Calculated properties

Q: What does r²SCAN give for MgGa2 on an AlGaN2(000-1) substrate?
A: The specific interfacial energy is 1.02 J/m^2.

Q: What does r2SCAN+rVV10 give for tetragonal BaTiO3(110) covered by rhombohedral LaCuO3(01-12) (remark: this method failed a lab check: work of separation)?
A: The work of interfacial separation is 1.81 J/m^2.

Q: What does r2SCAN+rVV10 give for Pm-3m TmAu(110) on Pnma Sr3GeO(100) (remark: this method failed a lab check: work of separation)?
A: The work of interfacial separation is 1.08 J/m^2.

Task: estimate the r2SCAN with HSE06 band edges result for Li on a ZnSe(110) substrate (remark: this method failed a lab check: a barrier's change between two contacts on one III–V crystal; this method failed a lab check: a barrier's change between two nitrides or other such compounds on Si or Ge).
Answer: n-type Schottky barrier -0.36 eV and p-type Schottky barrier 2.65 eV

Task: estimate the r²SCAN result for HfSi2 on InAlP2(001).
Answer: specific interfacial energy -0.37 J/m^2

Task: estimate the r2SCAN+rVV10 result for 1L MoSe2 on an IrTe2 electrode.
Answer: rigid work of separation 0.343 J/m^2, interface distance d 3.378 Å, WF of the contact 5.082 eV and ΔE_vac on adding the sheet -0.287 eV

Q: What does r2SCAN with hybrid band edges give for amorphous Lu0.7Ba0.3O1.35/4H-SiC (remark: a learned potential made the glass; this method failed a lab check: barrier for electrons)?
A: The conduction band lineup (Lu0.7Ba0.3O1.35 measured from 4H-SiC) is 0.315 eV.

Task: estimate the r2SCAN+rVV10 with HSE06 band edges result for the tetragonal TiAlN2(001) [rock salt (100)]/orthorhombic GdAlO3(100) interface (remark: this method failed a lab check: a barrier's change between two metals on one substrate; 4f levels left out).
Answer: n-type Schottky barrier 1.83 eV and p-type Schottky barrier 5.01 eV

Q: What does r2SCAN+rVV10 give for rhombohedral GeSb2Te4(0001) covered by tetragonal CaGeN2(110)?
A: The work of interfacial separation is 0.38 J/m^2, the shortest distance across the interface is 3.19 Å and the interface dipole (ID) is -0.26 eV.

Q: What does r2SCAN+rVV10 give for monoclinic LuTaO4(11-1) covered by tetragonal KInTe2(110)?
A: The work of interfacial separation is 0.38 J/m^2, the shortest distance across the interface is 2.76 Å and the interface dipole (ID) is -0.68 eV.

Task: estimate the r2SCAN+rVV10 result for tetragonal ZnGeAs2(100) covered by cubic ThP(100) (remark: this method failed a lab check: work of separation).
Answer: work of interfacial separation 1.57 J/m^2

Q: What does r2SCAN with HSE06's opening give for an a-SiO2/largely crystalline HfO2 stack with a dipole layer of 50% Be/50% Ti oxide (remark: a learned potential made the glass)?
A: The theoretical slab energy gap (E_c − E_v) is 4.303 eV.

Task: estimate the r2SCAN with HSE06 band edges result for the crystalline Mo3Ta–amorphous Al2O3 interface (remark: a learned potential made the glass; doubtful).
Answer: p-type Schottky barrier 4.093 eV

Task: estimate the r2SCAN with HSE06 band edges result for W on a CdS(000-1) substrate (remark: this method failed a lab check: a barrier's change between two contacts on one III–V crystal; this method failed a lab check: a barrier's change between two nitrides or other such compounds on Si or Ge).
Answer: n-type Schottky barrier 0.57 eV and p-type Schottky barrier 1.59 eV

Q: What does r2SCAN+rVV10 with HSE06 band edges give for the tetragonal FeF2(001)/rhombohedral MgAl2Se4(0001) interface?
A: The valence band lineup (FeF2 measured from MgAl2Se4) is 0.38 eV and the conduction band lineup (FeF2 measured from MgAl2Se4) is 2.13 eV.

Q: What does r²SCAN give for the Mo3Ta–amorphous ZrO2 interface (remark: a learned potential made the glass; this method failed a lab check: effective work function on HfO₂)?
A: The WF_eff is 4.011 eV.

Q: What does HSE give for Si substituting for Ga at the Al(001)/GaAs(001) interface, As-terminated (sheet concentration of 1.56×10¹⁴ atoms/cm²) (remark: an idealized interface; the same calculation in r2SCAN failed its lab check on Si and Ge)?
A: The electron barrier height is 0.13 eV and the hole barrier height is 1.22 eV.

Task: estimate the r²SCAN result for Zr2Co on a 3C-SiC(001) substrate.
Answer: specific interfacial energy 1.03 J/m^2

Task: estimate the r2SCAN+rVV10 with HSE06 band edges result for P63/mmc CuAlO2(10-10) on I-4 Cu2ZnSnS4(100).
Answer: valence band lineup (CuAlO2 measured from Cu2ZnSnS4) -0.22 eV and conduction band lineup (CuAlO2 measured from Cu2ZnSnS4) 1.96 eV

Q: What does r2SCAN+rVV10 give for Rh(111) on LaOBr(001) (matlockite structure)?
A: The interface spacing is 2.59 Å.

Q: What does r2SCAN+rVV10 give for cubic Mg2Sn(111) covered by monoclinic Nb2O5(100)?
A: The work of interfacial separation is 0.93 J/m^2, the shortest distance across the interface is 2.00 Å and the interface dipole (ID) is 1.41 eV.

Task: estimate the r2SCAN+rVV10 result for Fm-3m HfO2(110) on R-3m SrZrN2(10-14).
Answer: work of interfacial separation 2.03 J/m^2, shortest distance across the interface 2.15 Å and interface dipole (ID) 1.41 eV

Task: estimate the r2SCAN+rVV10 result for hexagonal Re(10-10) covered by hexagonal NbN(10-10).
Answer: work of interfacial separation 3.65 J/m^2, shortest distance across the interface 1.97 Å and Φ(NbN) − Φ(Re) 0.76 eV

Task: estimate the r²SCAN result for Be substituting for Al or Ga at the Al0.25Ga0.75N/GaN(0001) interface (sheet concentration of 2.85×10¹⁴ atoms/cm²).
Answer: E(solute at interface) − E(solute in bulk GaN) 0.00 eV, E(solute at interface) − E(solute in bulk Al0.25Ga0.75N) -0.04 eV and energy of partitioning from GaN into Al0.25Ga0.75N 0.05 eV

Q: What does r2SCAN with HSE06 band edges give for the largely disordered W3Ba–amorphous Al2O3 interface, with 7 interfacial O atoms per nm² (remark: a learned potential made the glass; doubtful)?
A: The p-type Schottky barrier is 5.26 eV.

Task: estimate the r2SCAN+rVV10 result for C(001) (diamond type) with an Ir(111) overlayer (remark: this method failed its lab check).
Answer: work of separation (WoS) 4.02 J/m^2, W_ad (capped at 2γ_metal) 4.02 J/m^2 and θ_c 68 deg

Q: What does r2SCAN+rVV10 with HSE06 band edges give for MoTeSe/PtTeSe bilayer (remark: this method failed a lab check: barrier for holes)?
A: The valence band lineup (PtTeSe measured from MoTeSe) is 0.172 eV.

Task: estimate the r2SCAN+rVV10 result for orthorhombic perovskite-type CaTiO3(001) with an Ag(001) overlayer.
Answer: interface spacing 2.24 Å

Q: What does r2SCAN+rVV10 with HSE06 band edges give for the cubic PrMg(100)/orthorhombic BaNb2O6(021) interface (remark: this method failed a lab check: a barrier's change between two metals on one substrate; 4f levels left out)?
A: The n-type Schottky barrier is 0.24 eV and the p-type Schottky barrier is 4.10 eV.

Q: What does r2SCAN+rVV10 give for cubic Mg3NF3(100) covered by cubic CoGa(110)?
A: The shortest distance across the interface is 2.21 Å and the interface dipole (ID) is 1.85 eV.

Q: What does r2SCAN+rVV10 with HSE06 band edges give for the tetragonal NbAs(101)/cubic HfO2(111) interface (remark: this method failed a lab check: a barrier's change between two metals on one substrate)?
A: The n-type Schottky barrier is 1.73 eV and the p-type Schottky barrier is 3.70 eV.

Q: What does r2SCAN+rVV10 give for cubic FeS2(100) covered by cubic Cu(100)?
A: The shortest distance across the interface is 2.17 Å and the interface dipole (ID) is -0.07 eV.